DFT results

ωB97M-V//r2SCAN+rVV10 gives Ti(OiPr)4 adsorbed on bare monoclinic HfO2(-111) (coverage 0.57 per nm², intact) (remark: not checked against measurements) an adsorption energy (negative if bound) of -4.09 eV.
rev-vdW-DF2//r2SCAN+rVV10 predicts that the etch step *AlH + *H → AlH2(g) (the Al is an adatom, and takes H from the terrace) on Al(111) with a terrace H density of 8.2 per nm² (1.10 nm² surface cell) (remark: not checked against measurements) has a reaction energy (to the adsorbed products, before desorption) of -0.33 eV and a reaction energy (to the adsorbed product in its lowest form found) of -0.48 eV.
rev-vdW-DF2 predicts that a 5-layer stack of MoS2 in AbA CaC BcB CaC AcA stacking (stacking sequence read from the bottom up, capital letters denote anions) (remark: not checked against measurements) has a lattice constant (fixed at the lone layer's) of 3.163 Å, an interlayer binding energy (per interface) of 22.69 meV/Å², an electrostatic potential step (vacuum above minus below) of 62.9 mV and an out-of-plane 2D polarization (positive upward) of 0.557 pC/m.
HSE06 (relaxed in HSE06) gives a single O$_2$ molecule in an interstitial position in amorphous 1:5 Ga-Zn oxide (referenced to O$_2$ gas with the Fermi level at the bottom of the conduction band, in the configuration beside a void that for defect charge 0 is triplet O$_2$, one oxygen atom bonded to no metal and the other to zinc at 2.47 Å) (remark: a learned potential made the glass; not checked against measurements, and a related check on crystals missed; without dispersion; one site in one model) a formation energy (charge 0) of 1.16 eV and a formation energy (charge -1) of 0.23 eV.
GGA-PBEsol predicts that Er-doped, O-deficient tetragonal ZrO$_2$ (P42/nmc) with Er on 6.25% of cation sites and compensating vacancies on 1.56% of O sites (in-plane cell vectors of the polar phase's (001) plane scaled by -2% biaxial strain, own orientation of lowest energy, one special quasi-random Zr$_{30}$Er$_2$O$_{63}$ cell) (remark: the same calculation in r2SCAN+rVV10 missed its lab check) has a mean static permittivity (at fixed strain) of 37.0, a static permittivity normal to the film (at fixed strain, with its fourfold axis in the film's plane) of 46.2, a lowest principal static permittivity (at fixed strain) of 22.3, a middle principal static permittivity (at fixed strain) of 41.5 and a highest principal static permittivity (at fixed strain) of 47.3.
ωB97M-V//r2SCAN+rVV10 gives Mo(NtBu)2(NMe2)2 adsorbed on amorphous Al2O3 with 7.2 OH per nm² (not dissociated, surface concentration 0.45E14 cm-2) (remark: not checked against measurements; one small patch, and a learned potential made the glass; the surface is metastable, as it has a lower form; at best metastable, as a reacted form is lower in r2SCAN+rVV10; a bond of the surface opens) an adsorption energy (negative if bound) of -1.85 eV.
GGA-PBEsol predicts that hexagonal SnTaS$_2$ (P6$_3$/mmc) (r2SCAN lattice parameters and atomic positions) has a mean Fermi velocity of 8.99 ×10⁵ m/s.
HSE06 on r2SCAN+rVV10 geometries predicts that a 3-layer stack of BN in Ab Bc Ca stacking (stacking sequence read from the bottom up, capital letters denote anions) (remark: not checked against measurements) has a share of the conduction band minimum on layer 2 from the bottom of 44 % and a share of the conduction band minimum on layer 3 from the bottom of 40 %.
ωB97M-V/SMD//B3LYP-D4 with no outer waters gives the aqueous conversion of [CeF5(H2O)2]⁻ (pentagonal bipyramidal, singlet) to [CeF5(H2O)]⁻ (octahedral, singlet) (balanced by liquid water) (remark: not checked against measurements) a standard Gibbs energy change at 25 °C of -8.5 kJ/mol.
LAK on r2SCAN geometries gives an O atom (neighbours Ga at 1.90 Å (which has 3 O), Zn at 1.97 Å (5 O), Ga at 2.02 Å (4 O), In at 2.19 Å (6 O); 3.03 Å from the defect) at an O vacancy (charge +1; the missing O was bonded to 2 In and 1 Ga; nearest metals Ga at 1.8 Å, In at 2.0 Å, In at 2.5 Å, Ga at 3.5 Å and In at 3.5 Å) in amorphous phase of InGaZnO$_4$ (270 K/ps quench) (remark: not checked against measurements; a learned potential made the glass; this form is never the stable one in HSE06) an isotropic ¹⁷O hyperfine coupling of -49.8 MHz, a principal ¹⁷O hyperfine value (smallest in size) of -41.2 MHz, a principal ¹⁷O hyperfine value (middle in size) of -41.5 MHz and a principal ¹⁷O hyperfine value (largest in size) of -66.8 MHz.
PBE0-D3(BJ) gives the gas-phase reaction [InCl2(SH)]2 → 2 InCl2(SH) (remark: not checked against measurements) a dissociation enthalpy at 298 K of 144.1 kJ/mol and a reaction entropy at 298 K and 1 bar of 203 J/(mol K).
r²SCAN predicts that tin at the coincidence-lattice interface between the (111) face of Cu and the (0001) face of Ru (solute coverage 1 atom per 0.72 nm², 13:12 coincidence cell, 16.1° rotation, Ru strained -2.7% and -2.7%) (remark: not checked against measurements; an idealized interface, with no sites tried inside the Ru) has a segregation energy from a substitutional site in bulk Cu (negative if bound) (most stable site) of -0.41 eV.
r2SCAN+rVV10 gives a single Al adatom on 4H-SiC(0001), with one H on each top Si atom (unreacted with the surface) (remark: this method missed its lab check) a binding energy against the free atom (positive if bound) of 0.30 eV.
PBEsol on r2SCAN+rVV10 geometries predicts that rutile TiO$_2$ (epitaxial (111) film fully strained on a RuO$_2$ substrate, C2/m phase, parent rutile axes a ≤ b) (remark: not checked against measurements) has a mean Born effective charge of Ti along a of 6.22 e, a mean Born effective charge of Ti along b of 6.22 e, a mean Born effective charge of Ti along c of 7.44 e, a mean Born effective charge of O along a of -3.11 e, a mean Born effective charge of O along b of -3.11 e and a mean Born effective charge of O along c of -3.72 e.
r²SCAN predicts that C on O's site next to interstitial Na in alpha-quartz SiO2 (P3221) (charge -1) (remark: such values missed their lab check) has an initial-state Si 2p binding-energy shift from the perfect crystal (one atom 0.7 Å from the defect's centre) of -1.74 eV, an initial-state O 1s binding-energy shift from the perfect crystal (one atom 1.2 Å from the defect's centre) of -1.01 eV, an initial-state O 1s binding-energy shift from the perfect crystal (one atom 1.5 Å from the defect's centre) of -1.02 eV, an initial-state O 1s binding-energy shift from the perfect crystal (one atom 1.9 Å from the defect's centre) of -1.36 eV, an initial-state O 1s binding-energy shift from the perfect crystal (one atom 2.9 Å from the defect's centre) of -3.89 eV and an initial-state O 1s binding-energy shift from the perfect crystal (one atom 3.2 Å from the defect's centre) of -0.31 eV.
r2SCAN+rVV10 gives Ga-doped, O-deficient tetragonal Hf$_{0.5}$Zr$_{0.5}$O$_2$ (P42/nmc) with Ga on 6.25% of cation sites and compensating vacancies on 1.56% of O sites (in-plane cell vectors of the polar phase's (111) plane scaled by +1% biaxial strain, own orientation of lowest energy, one special quasi-random Hf$_{15}$Zr$_{15}$Ga$_2$O$_{63}$ cell) (remark: not checked against measurements; the tetragonal cell is distorted, and is tetragonal only on average) a shortest edge of the pseudocubic cell of 5.067 Å, a middle edge of the pseudocubic cell of 5.076 Å and a longest edge of the pseudocubic cell of 5.198 Å.